Calculated properties

crystal & symmetry & case & theory & remark & result \\
\hline
CoMoSi & P$\bar{6}$2m & lattice parameters set to TiCoSi values & HSE & - & calculated band gap 0.00 eV \\
Mo$_2$InTlO$_8$ & P$\bar{3}$m1 & - & rev-vdW-DF2+U & doubtful & mean electron mass 3.66 electron masses \\
PdRb$_2$H$_6$ & Fm$\bar{3}$m & - & DFT-LDA & - & lowest optical phonon at the zone centre (negative if imaginary) 81.03 cm⁻¹; mean electronic relative permittivity 3.013; long-wavelength refractive index (mean over directions) 1.736; birefringence (extraordinary less ordinary index) 0.000 \\
AlGa$_3$P$_2$Sb$_2$ & Cmm2 & - & HSE & - & calculated smallest direct gap 0.962 eV \\